Simulation summary

formula; case; theory; remark; isotropic ¹⁷O hyperfine coupling [MHz]; principal ¹⁷O hyperfine value (smallest in size) [MHz]; principal ¹⁷O hyperfine value (middle in size) [MHz]; principal ¹⁷O hyperfine value (largest in size) [MHz]
amorphous InGaZnO4 (cooled at 3 K/ps); "O atom (neighbours Ga at 1.84 Å (which has 4 O), Zn at 1.94 Å (4 O), In at 2.09 Å (5 O); 2.54 Å from the defect) at interstitial H (charge 0; as H on metal; nearest metals Zn at 1.8 Å, Ga at 2.7 Å, Zn at 2.8 Å, Ga at 3.1 Å and Ga at 3.2 Å)"; HSE06 on r2SCAN geometries; "a learned potential made the glass; this form is never the stable one in HSE06"; -38.8; -30.6; -30.7; -54.9